{"compound": "chalcopyrite MgGeP2", "system": "+1% equibiaxial strain in (100)", "method": "HSE06", "atomic volume [Å³/atom]": 22.3}
{"compound": "HfNi", "space_group": "Cmcm", "system": "on the lattice of HfPd", "method": "r²SCAN-L", "electronic density of states near the Fermi level (within about 0.2 eV) [states/eV per atom]": 0.711, "average v_F [10⁵ m/s]": 2.984}
{"compound": "BaSrCdF6", "space_group": "Imm2", "method": "PET-MAD-S 1.6 (machine-learned potential)", "atomic volume [Å³/atom]": 16.2}
{"compound": "Pd5 Sn1", "space_group": "R32", "method": "PBEsol", "atomic volume [Å³/atom]": 15.3}
{"compound": "Bi4 Mg1 O8", "space_group": "P-1", "method": "GW (G0W0@HSE06)", "calculated band gap [eV]": 2.52}
{"compound": "InGa4N2As3", "space_group": "R3m", "system": "at 3 GPa", "method": "r²SCAN+D3(BJ)", "atomic volume [Å³/atom]": 18.1}
{"compound": "CsCl-type CoSi", "space_group": "Pm-3m", "system": "ε_[001] = +0.5%, uniaxial", "method": "PBEsol+SOC", "magnetic moment per atom [μB per atom]": 0.24}
{"compound": "Mg2 O4 Sn1", "space_group": "P-3m1", "method": "DD-r²SCANH", "calculated smallest valence-to-conduction band gap at the same k-point [eV]": 5.195}